Calculated properties

Q: What does BLYP give for scheelite-type CaMoO4 (I41/a) (remark: doubtful: it includes the strain energy of another functional's geometry)?
A: The formation energy is -2.7 eV/atom.
As measured, CaMoO4 (I41/a) has a formation enthalpy of -1541.4 kJ/mol (single crystal, 298 K).

Q: What does SCAN give for IrRh₃P₄S₄ (R3) (remark: doubtful: it includes the strain energy of another functional's geometry)?
A: The formation energy is -0.9 eV/atom.

Q: What does SCAN give for Ti₆PtTe₂ (P6̄2m)?
A: The formation energy is -0.7 eV/atom.

Task: estimate the r2SCAN+rVV10 result for BiAsSe₃ (R3m).
Answer: formation energy -0.2 eV/atom

Q: What does MACE-MPA-0 (machine-learned potential) give for MoNi₂Ga (P4/mmm)?
A: The formation energy is -0.2 eV/atom.

Task: estimate the PET-OMat-S (machine-learned potential) result for Pb4SSe2Te (Cmmm).
Answer: formation energy -0.5 eV/atom

Task: estimate the r2SCAN+D4 result for Cs3K3BrCl2I3 (Cm) (remark: doubtful: it includes the strain energy of another functional's geometry).
Answer: formation energy -2.0 eV/atom

Task: estimate the PBEsol result for scheelite-type PbWO4 (I41/a) (started as I41/a).
Answer: formation energy -1.9 eV/atom
Experiment gives it a formation enthalpy of -268.1 kcal/mol, or -1.938 eV/atom (stolzite).

Task: estimate the SOGGA11 result for ZrTa₃Si₂Ge₂Te₄ (Fmm2) (remark: doubtful: it includes the strain energy of another functional's geometry).
Answer: formation energy -0.5 eV/atom

Task: estimate the r2SCAN result for Cs₂RbTlF₄ (P2/m).
Answer: formation energy -2.6 eV/atom

Task: estimate the HSE06 result for Mg₃Cu₂ (P3̄m1) (remark: doubtful: it includes the strain energy of another functional's geometry).
Answer: formation energy 0.0 eV/atom

Q: What does PET-MAD-S 1.6 (machine-learned potential) give for NaIn₂ClBr₂ (I4/mmm)?
A: The formation energy is -1.2 eV/atom.